DFT results

BaMg2RuGa (#123); DFT (r2SCAN); average volume per atom: 25.3 Å³ per atom